Relaxed structures from a DFT study of the aqueous oxidation of the Al-Sb bond of AlCl2(H2O)-SbH2 (a cluster model of AlSb) by Br2; 3 further explicit waters, one-step oxidation

They can include metastable forms and fragments. Learned potentials proposed many of the starting structures.

The products' complex (1 Al, 2 Br, 2 Cl, 10 H, 4 O and 1 Sb atoms, singlet), relaxed in B3LYP-D4 in a continuum of water:
20
pbc="F F F"
O 1.857 0.895 0.245
Al 1.952 -0.13 -1.179
Cl 2.043 0.965 -3.02
Cl 3.549 -1.564 -1.024
Sb -2.45 1.544 -0.816
Br -2.163 2.813 1.748
Br -2.101 -0.217 -3.076
O 0.206 0.545 2.021
O 0.391 -1.072 -1.196
O -0.659 -1.777 1.096
H 2.645 1.362 0.56
H 0.944 0.742 1.239
H -0.743 1.612 -0.842
H -2.443 0.093 0.092
H -0.511 1.23 1.965
H -0.203 -0.341 1.78
H -0.353 -0.837 -1.816
H -1.624 -1.881 1.045
H -0.32 -2.589 1.51
H -0.018 -1.397 -0.33

The products' complex (1 Al, 2 Br, 2 Cl, 10 H, 4 O and 1 Sb atoms, singlet), relaxed in B3LYP-D4 in a continuum of water:
20
pbc="F F F"
O 0.48 1.434 -1.022
Al 1.402 0.726 0.552
Cl 3.464 0.88 -0.351
Cl 1.34 2.78 1.508
Sb -2.589 -0.682 -1.834
Br -3.866 0.652 -3.876
Br -1.636 -2.469 0.415
O 1.198 -1.01 -0.325
O 2.174 -0.17 2.115
O -0.311 0.327 1.411
H 3.098 0.018 2.351
H 1.663 -0.189 2.943
H -4.086 -0.772 -1.006
H -2.881 -2.161 -2.649
H 1.986 -1.571 -0.417
H 0.428 -1.607 -0.155
H -0.949 1.054 1.507
H -0.245 0.903 -1.406
H -0.827 -0.492 1.202
H 0.156 2.349 -0.965

The reactants' complex (1 Al, 2 Br, 2 Cl, 10 H, 4 O and 1 Sb atoms, singlet), relaxed in B3LYP-D4 in a continuum of water:
20
pbc="F F F"
O -0.387 -0.466 0.95
Al -0.372 0.727 2.326
Cl 1.65 1.645 2.23
Cl -0.387 -0.475 4.14
Sb -2.309 2.516 2.102
Br 1.65 2.099 -0.65
Br 1.58 2.419 -3.012
O 0.594 -1.458 -2.466
O -1.456 -0.084 -1.336
O 1.688 -1.84 0.114
H 0.414 -1.026 0.712
H -0.89 -0.278 0.071
H -1.895 2.818 0.459
H -3.43 1.297 1.631
H 1.194 -0.958 -3.04
H 1.098 -1.614 -1.638
H -2.28 -0.577 -1.467
H -0.769 -0.562 -1.87
H 2.539 -1.424 0.328
H 1.768 -2.76 0.415
